Task: estimate the r2SCAN meta-GGA result for SrGeP2 [I-42d].
Answer: avg. Bader charge (Sr) 1.48 e, avg. Bader charge (Ge) 0.72 e and avg. Bader charge (P) -1.10 e

Task: estimate the r2SCAN meta-GGA result for Zr5Pb3Si [P63/mcm].
Answer: calculated electronic band gap 0.00 eV

Q: What does r²SCAN+U give for ZnVO3 [P-1]?
A: The hole effective mass m_h* at 11° to the [10−1] axis is 4.5 m_0, the hole effective mass m_h* at 22° from [010] is 7.5 m_0 and the valence-band hole effective mass at an angle of 25° to the reciprocal axis a* is 17 m_0.

Task: estimate the r²SCAN+rVV10 result for RbGdSiS4 [Pnma].
Answer: volume 25.3 A^3/atom

Q: What does r2SCAN meta-GGA give for LaPd6Al12 [R-3m]?
A: The average interband contribution to Im(ε) in the 800–2500 nm range is 42.

Q: What does r2SCAN meta-GGA give for Ho5YN6 [C2/m]?
A: The electron density-of-states effective mass is 0.58 m_0, the effective density of states at the conduction band edge at 300 K is 1.1e+19 cm^-3, the energy of the next conduction band above the lowest one is 1.55 eV, the m_h* is 0.50 m_0, the m*_DOS,h is 1.2 m_0 and the N_V (300 K) is 3.2e+19 cm^-3.

Task: estimate the r2SCAN meta-GGA result for SrNi5In [R-3m].
Answer: E_form -0.07 eV atom⁻¹

Q: What does r²SCAN+U give for CeAc3O6 [R-3]?
A: The modulus of the Ce atomic spin moment with SO coupling is 0.92 μ_B and the total spin magnetization with SOC is 0.99 μB per formula unit.

Task: estimate the r²SCAN+U result for BaZnCrF7 [P21/c].
Answer: Bader volume averaged over Ba sites 23.3 Å3, Bader volume averaged over Zn sites 8.6 Å3, Bader volume averaged over Cr sites 7.5 Å3 and Bader volume averaged over F sites 13.0 Å3

Q: What does r²SCAN+rVV10 give for C16H9ClO4 [P-1]?
A: The electron density-of-states effective mass is 7.3 m_0, the effective density of states at the conduction band edge at 300 K is 5e+20 cm^-3, the energy of the next conduction band above the lowest one is 0.05 eV, the m_h* is 10 m_0, the m*_DOS,h is 6.5 m_0 and the N_V (300 K) is 4.2e+20 cm^-3.

Q: What does r²SCAN+U give for Fe4(PO4)3(OH)3 [C2/c]?
A: The net magnetization is 0.00 Bohr magnetons per atom.

Q: What does r2SCAN meta-GGA give for CaVSeO6 [P-31c]?
A: The net magnetization is 0.00 Bohr magnetons per atom.

Task: estimate the r2SCAN meta-GGA result for Li4Am(BO3)2 [P42/mnm].
Answer: local magnetic moment on Am 6.14 μ_B

Task: estimate the r2SCAN meta-GGA result for La3Zn4Ge2 [C2/m].
Answer: average interband contribution to Im(ε) in the 800–2500 nm range 28

Task: estimate the r2SCAN meta-GGA result for EuMoON2 [P1].
Answer: magnetization 1.26 T and degree of spin polarisation at the Fermi energy 87 %

Q: What does r2SCAN meta-GGA give for Zr5Zn4In [P4/mmm]?
A: The occupation n_5p per In atom is 2.4 and the centroid of the occupied In 5p PDOS (E_F = 0) is -2.89 eV.

Task: estimate the r²SCAN+rVV10 result for Sn4SbTe3 [I4/mmm] (remark: metallic, and in good metals electrons carry most of the heat).
Answer: Pugh's ductility index (B/G) 2.03, longitudinal speed of sound 3.51 km s⁻¹, transverse speed of sound 1.91 km s⁻¹, mean acoustic wave velocity 2.13 km s⁻¹, Debye temperature θ_D 203 K and κ_min 0.42 W/(m K)

Task: estimate the r2SCAN meta-GGA result for Zr3Sn [Cmcm].
Answer: calculated electronic band gap 0.00 eV
Measurements on Zr3Sn (A15, Pm-3n) find a band gap of 0 eV (a metal, no gap).

Q: What does r2SCAN meta-GGA give for Cs2NaTiOF5 [I4mm]?
A: The electron effective mass m* is 30.00 m_0.

Task: estimate the r2SCAN meta-GGA result for Ag5In2Ga4 [C2/m].
Answer: occupation n_4d per Ag atom 9.8, centroid of the occupied Ag 4d PDOS (E_F = 0) -5.17 eV, occupation n_5s per In atom 1.2, centroid of the occupied In 5s PDOS (E_F = 0) -5.51 eV, occupation n_5p per In atom 2.1 and centroid of the occupied In 5p PDOS (E_F = 0) -3.68 eV

Q: What does r2SCAN meta-GGA give for W3Co3N [Fd-3m]?
A: The density of electronic states at ε_F is 0.58 per eV per atom.

Task: estimate the r2SCAN meta-GGA result for Mg4N2S [Cmcm].
Answer: NN Mg–N separation 2.06 Å and NN Mg–S separation 2.48 Å

Task: estimate the r2SCAN meta-GGA result for Fe6Ni5Rh [Cmmm].
Answer: magnetization 1.81 T and degree of spin polarisation at the Fermi energy -57 %

Q: What does r²SCAN+rVV10 give for C2H12MoN6O4 [P21/m]?
A: The hole effective mass along b is 3.4 m_0, the hole effective mass m_h* at 9° to the [10−1] axis is 4.2 m_0 and the valence-band hole effective mass at an angle of 21° to the reciprocal axis a* is 7.6 m_0.

Q: What does r2SCAN meta-GGA give for Y2Cu4GaAl3 [P-4m2]?
A: The absorption cross section per unit volume of a small sphere in water from 400 to 700 nm is 25 μm²/μm³ and the absorption cross section per unit volume of a small sphere in water from 700 to 1350 nm is 4.3 μm²/μm³.

Task: estimate the r2SCAN meta-GGA result for Cs2BaAs2O6 [C2/m].
Answer: volume 21.1 A^3/atom

Task: estimate the r²SCAN+rVV10 result for Ba2ZnSe3 [Pnma].
Answer: electron density-of-states effective mass 0.58 m_0, effective density of states at the conduction band edge at 300 K 1.1e+19 cm^-3, energy of the next conduction band above the lowest one 0.00 eV, m_h* 1.1 m_0, m*_DOS,h 1.5 m_0 and N_V (300 K) 4.5e+19 cm^-3

Q: What does r²SCAN with spin–orbit coupling give for Pb8Cd(BO3)6 [R-3]?
A: The r2SCAN-calculated gap including spin-orbit effects is 3.22 eV.

Task: estimate the r2SCAN meta-GGA result for Fe3Zn5 [Cmmm].
Answer: interband ε_2 at 3 eV 12 and interband ε_2 at 5 eV 10

Q: What does r²SCAN+U+rVV10 give for Cs3VCl7 [P4/mbm]?
A: The Bader volume averaged over Cs sites is 37.9 Å3, the Bader volume averaged over V sites is 8.2 Å3 and the Bader volume averaged over Cl sites is 31.7 Å3.

Q: What does r2SCAN meta-GGA give for Cs5S3 [I4/m]?
A: The E_g (r2SCAN, no SOC) is 1.64 eV.

Task: estimate the r²SCAN+rVV10 result for Sr4GaP4 [P42/nmc].
Answer: density of electronic states at ε_F 0.57 per eV per atom